Q: What does r2SCAN give for InGaAl₂O₆ (C2/c)?
A: The ε∞ (r2SCAN) is 3.36.